{"compound": "elementary step SiF2* → SiF* + F* on Si-covered Mo(110) with 14.3 preadsorbed Si atoms per nm²", "system": "1.12 nm² cell", "method": "rev-vdW-DF2", "remark": "the saddle has no imaginary mode on a rigid slab", "fluorine-silicon distance in the activated complex (bond being broken) [angstrom]": 2.08, "net charge on the adsorbate at the saddle point (Bader partitioning) [e]": -0.49, "ZPVE correction to the forward barrier height [eV]": -0.03}
{"compound": "reaction SiF* → F* + Si* on Si-terminated CoSi2(111)", "method": "rev-vdW-DF2", "remark": "the saddle has no imaginary mode on a rigid slab", "fluorine-silicon distance in the activated complex (bond being broken) [angstrom]": 1.93, "net charge on the adsorbate at the saddle point (Bader partitioning) [e]": -0.31, "ZPVE correction to the forward barrier height [eV]": -0.04}